First-principles data

InMe3 adsorbed on bare monoclinic WO3(001) (adsorbed without dissociation, 0.92/nm²) was studied in HSE06-D3//r2SCAN+rVV10 (remark: not checked against measurements; partly dissociated, with a bond stretched by over 18%; at best metastable, as a reacted form is lower in r2SCAN+rVV10), where its E<sub>ads</sub> (negative for stable adsorption) equals -0.79 eV. Within RPBE//rev-vdW-DF2, the reaction SiH3CH3* → SiH2CH3* + H* on Si-terminated tetragonal MoSi2(112) precovered with 5.6 I per nm² (1.24 nm² cell) (remark: the barrier may be far too high, as the path may not begin at the reactant's lowest pose; the surface itself rearranges; the layer rearranges into a higher form than its reference, and a lower one may exist; the search may have missed a lower arrangement of the layer) is found to have an apparent activation energy relative to the gas-phase reactant of 2.10 eV. A Ga atom (bonded to 4 O; 3.50 Å from the defect) at an O vacancy with one H 2.1 Å away (charge -1; as H on metal; the missing O was bonded to 1 In and 2 Ga; the metals nearest to the vacant site are Ga at 1.6 Å, Ga at 1.6 Å, In at 2.3 Å, Ga at 3.5 Å and Ga at 3.8 Å) in a-In–Ga–Zn–O with cation ratio In:Ga:Zn = 2:3:1 was studied in LAK on r2SCAN geometries (remark: such values missed their lab check; a learned potential made the glass; metals trap two of the electrons, and in HSE06 such forms are almost never as stable as charge +1), where its gallium-71 quadrupolar coupling C_Q equals 10.3 MHz. an excess chlorine atom in a-TaC (in one cell, at the most stable site, with nearby atoms Ta 2.44, Ta 2.56, Ta 2.64, C 2.69 Å away, without zero-point energy) was studied in RPBE on rescaled r2SCAN geometries (remark: not checked against measurements; a site's energy may be too low, if the glass itself settled; a most stable site has a host atom moved to another place, and a lower one may have been missed; a learned potential made the glass), where its dissolution energy per atom from gaseous Cl<sub>2</sub> at the most stable site equals 0.68 eV. rutile TiO2 with 1 Y for Ti and 1 P for Ti in 16 formula units (lowest arrangement found, stress-free, space group P1, the ideal rutile cell's axes a ≤ b) was studied in PBEsol on r2SCAN+rVV10 geometries (remark: not checked against measurements; the rutile cell can't hold a distortion that may lower it), where its avg. Ti Born effective charge (BEC, aa component) equals 5.62 e, its average Ti Born charge Z* parallel to b equals 5.71 e, its mean Z*<sub>cc</sub>(Ti) equals 7.05 e, its avg. Y Born effective charge (BEC, aa component) equals 4.16 e, its average Y Born charge Z* parallel to b equals 4.16 e and its mean Z*<sub>cc</sub>(Y) equals 4.62 e. diffusion of the interstitial F along the coherent interface of C54 TiSi2(001) with O-terminated α-quartz SiO2(0001) (supercell of 1:1 surface unit cells, 0.1° in-plane rotation, -2.9% and -3.4% strain applied to SiO<sub>2</sub>, indexed with a < b < c) was studied in DFT (PBEsol) (remark: the same calculation in r2SCAN missed its lab check; an idealized interface; some host atoms leave their sites in the lowest form), where its segregation energy of the defect from the TiSi<sub>2</sub> lattice interior (negative = trapped at the boundary) equals -3.73 eV. Within PBE0-D3(BJ)//ωB97X-D3(BJ), the reactant complex of the gas-phase insertion RuCl2(CO)3 + SiCl2 → Ru(SiCl3)Cl(CO)3 (singlet) (remark: not checked against measurements) is found to have a 298 K enthalpy referenced to the isolated reactants of -135.4 kJ/mol. the reaction Al(N(CH3)2)3I* → Al(N(CH3)2)2I* + N(CH3)2* on Al/Cu-terminated θ-CuAl2(101) was studied in r2SCAN+rVV10//rev-vdW-DF2 (remark: this method puts whole depositions too far uphill), where its energy of reaction with all species adsorbed separately equals -0.84 eV. Al(CH<sub>3</sub>)<sub>2</sub>Cl(ads) on (Al,Ir)-terminated IrAl(110) with CH<sub>2</sub>CHCH<sub>2</sub>(ads) already present at 2.9 nm⁻² (in-plane cell area 1.02 nm²) was studied in rev-vdW-DF2, where its d<sub>min</sub>(Al–Ir), adsorbate Al to surface Ir equals 2.44 Å, its nearest-neighbour distance from adsorbate Al to surface Al equals 3.01 Å, its d<sub>min</sub>(C–Ir), adsorbate C to surface Ir equals 2.21 Å, its longest intra-adsorbate Al-C bond length equals 2.44 Å, its intra-adsorbate Al–H bond length equals 1.98 Å and its intra-adsorbate Al–Cl bond length equals 2.23 Å. An O atom (bonded to 1 In and 2 Zn; 3.75 Å from the defect) at interstitial H (charge +1; as a hydroxyl; nearest metals Ga at 2.5 Å, In at 2.7 Å, Ga at 2.9 Å, In at 3.1 Å and Zn at 3.1 Å) in InGaZnO<sub>4</sub> (amorphous, quench rate = 3 K/ps) was studied in DFT (r2SCAN) (remark: not checked against measurements; a learned potential made the glass; without the cell's charged background, about 0.2 eV higher per unit of positive charge; with the core hole its sign may differ), where its O 1s XPS binding energy shift (initial-state approximation) referenced to the mean of all O sites in the defect-free film equals -0.87 eV and its initial-state O 1s core-level binding energy shift relative to the same atom in the defect-free structure equals 0.05 eV. Within DFT (r2SCAN), a Zn dopant on a Hf site (Zn<sub>Hf</sub>) in ordered Hf<sub>0.5</sub>Zr<sub>0.5</sub>O<sub>2</sub> [Pc] (net spin moment: 0 μB for charge 0, 1 μB for charge -1) (remark: one charge is never the lowest (negative U); one vibration describes it poorly; such values missed their lab check) is found to have an effective mode energy in charge state 0, one-dimensional 0/-1 configuration coordinate of 60 meV and an effective mode energy in charge state -1, one-dimensional 0/-1 configuration coordinate of 28 meV. Within DFT (r2SCAN), an O atom (bonded to 1 Ga and 2 Zn; 3.02 Å from the defect) at an O vacancy holding one H (charge -1; as H on metal; the missing O was bonded to 1 Ga and 3 Zn; nearest metals Zn at 1.5 Å, Ga at 1.7 Å, Zn at 2.0 Å, Zn at 2.3 Å and Ga at 3.4 Å) in amorphous In-Ga-Zn oxide (In:Ga:Zn = 1:3:6) (remark: such values missed their lab check; a learned potential made the glass; metals trap two of the electrons, and in HSE06 such forms are almost never as stable as charge +1) is found to have a ¹⁷O quadrupolar coupling constant C_Q of 4.54 MHz and an electric field gradient asymmetry parameter of 0.48. Within DFT (r2SCAN), an O atom (bonded to 3 In; 3.00 Å from the defect) at an O vacancy (charge +2; the missing O was bonded to 2 In and 1 Zn; nearest metals Zn at 2.1 Å, In at 2.4 Å, In at 2.8 Å, Zn at 3.1 Å and Zn at 3.1 Å) in amorphous In-Ga-Zn oxide (In:Ga:Zn = 2:1:3) (remark: not checked against measurements; a learned potential made the glass; includes a lasting rearrangement of the glass; without the cell's charged background, about 0.2 eV higher per unit of positive charge; with the core hole its sign may differ) is found to have an O 1s XPS binding energy shift (initial-state approximation) referenced to the mean of all O sites in the defect-free film of 0.03 eV and an initial-state O 1s core-level binding energy shift relative to the same atom in the defect-free structure of 0.07 eV. the Ru(0001)/w-Al<sub>0.67</sub>Sc<sub>0.33</sub>N(0001)/Ru(0001) junction in short circuit (8 cation planes thick, ordered alloy with zigzag chains of the rarer cation, hcp Ru strained to fit the film, abrupt single-domain model, with 1/3 N removed for each outermost cation at its top interface) was studied in RPBE on r2SCAN+rVV10 geometries (remark: not checked against measurements; such voltages were far off in lab checks, mostly with the wrong sign), where its top-minus-bottom electron barrier asymmetry at D = 0, expressed as a voltage equals -0.44 V. Ar at an interstitial site (Ar<sub>i</sub>) in ceria (cerium(IV) oxide) (growth conditions chosen to minimise the dopant's formation energy, Ar chemical potential 0 eV referenced to the element) was studied in r2SCAN with HSE06 band edges (remark: a lower state may be missing; not checked against measurements), where its E<sub>form</sub> at the VBM (q = +1) equals 5.47 eV, its E<sub>form</sub> at the VBM (q = 0) equals 5.35 eV and its energy of defect formation with the Fermi level at the gap centre equals 5.35 eV. Within DFT (r2SCAN), an O atom (bonded to 2 Ga and 1 Zn; 3.38 Å from the defect) at an O vacancy (charge +2; the missing O was bonded to 2 Ga and 1 Zn; nearest metals Zn at 1.8 Å, Ga at 2.0 Å, Ga at 2.4 Å, Ga at 3.0 Å and Zn at 3.2 Å) in gallium zinc oxide (amorphous, 1 Ga per 1 Zn) (remark: such values missed their lab check; a learned potential made the glass) is found to have a ¹⁷O quadrupolar coupling constant C_Q of 5.74 MHz and an electric field gradient asymmetry parameter of 0.29. An O atom (bonded to 3 In and 1 Ga; 2.68 Å from the defect) at interstitial H (charge -1; as H on metal; nearest metals Ga at 1.5 Å, In at 2.2 Å, Ga at 2.7 Å, Ga at 3.1 Å and Ga at 3.2 Å) in indium gallium oxide (amorphous, 1 In per 5 Ga) was studied in LAK on r2SCAN geometries (remark: such values missed their lab check; a learned potential made the glass; usually not the lowest form at this charge), where its ¹⁷O quadrupolar coupling constant C_Q equals 2.86 MHz. 2H-MoS<sub>2</sub>:Tc (P63/mmc, [Tc] = 7.7×10²⁰ cm⁻³, 4.17% of Mo sites) (bulk layered material, dopants in the neutral charge state, periodically repeated, pristine-host r2SCAN+rVV10 cell, C2v (mm2) point symmetry at the dopant site, without SOC) was studied in TASK on r2SCAN+rVV10 geometries (remark: not checked against measurements; another form is close in energy, and other methods may prefer it), where its total spin moment per impurity equals 0.99 μB, its magnetic moment of the technetium atom equals 0.52 μB and its spin moment on the atoms adjacent to Tc equals 0.06 μB. oxygen interstitial (O_i) in a-In-Ga-Zn-O with In:Ga:Zn = 5:1:6 (site mean) was studied in HSE06 (relaxed in HSE06) (remark: a learned potential made the glass; not checked against measurements, and a related check on crystals missed), where its E<sub>CBM</sub> - E(−/0) equals 0.26 eV. N on O's site next to Si on Hf's site in HfO2 [Pca21] (charge 0, spin 1/2, on the O site with 3 Hf at a mean 2.10 Å, about C1 symmetry, nucleus: O with 3 Hf at 2.01 to 2.16 Å, 2.88 Å from the atom with the most spin) was studied in hybrid DFT (HSE06) (remark: this charge is never the stable one; the electron may be partly the host's own), where its ¹⁷O isotropic hyperfine coupling constant equals -5.94 MHz, its uniaxial hyperfine constant b of the oxygen-17 nucleus (A∥ = a + 2b) equals -2.83 MHz, its quadrupolar coupling constant χ of oxygen-17 equals 1.96 MHz, its asymmetry parameter η equals 0.83, its site spin magnetisation (Voronoi-cell integration) equals 0.015 electrons and its l = 0 projected spin population in the atom's PAW sphere equals 0.001 electrons. the aqueous equilibrium [TiO(C3H4O4)(H2O)4]²⁺ ⇌ [TiO(C3H3O4)(H2O)3]⁺ + H2O + H⁺ (ligand, in any protonation state: malonate) was studied in PBE0-D3(BJ)/SMD//B3LYP-D4 with no outer waters and a literature proton hydration energy (remark: the same calculation in ωB97M-V/SMD missed its lab check; the method's mean absolute error on like measurements is 4.1 log units), where its pK_a at 25 °C equals -7.0. Within r2SCAN+rVV10, the reaction O-H* + In(acac)3 → O-In(acac)2* + Hacac (first ligand exchange) on hydroxylated α-Al2O3(0001), with 15.3 bridging OH per nm² (1.37 nm² cell) (remark: this method missed its lab check on barriers; a higher saddle may lie on the way) is found to have an effective barrier with desorption included (largest climb from any state to a later one along the reaction path) of 1.45 eV. decomposition of RuCl₄* to RuCl₃* + Cl* on Ru/Si-terminated RuSi(110) in the CsCl structure type, preloaded with 14.4 Si/nm² (surface cell area 0.97 nm²) was studied in optB88-vdW//rev-vdW-DF2 (remark: this method puts whole depositions too far uphill; the surface itself rearranges; the layer rearranges into a higher form than its reference, and a lower one may exist; an adsorbed state may be short-lived), where its energy of reaction with all species adsorbed separately equals -1.75 eV. The [010] step on the (100) surface of cubic platinum [Fm-3m] (no reconstruction, monolayer-high, from the (401) vicinal surface with 7.8 Å wide terraces) was studied in RPBE on rescaled PBEsol geometries (remark: such dipoles came out smaller than the few measured ones), where its step-induced dipole moment μ per edge repeat (μ > 0 lowers the work function) equals 0.163 D.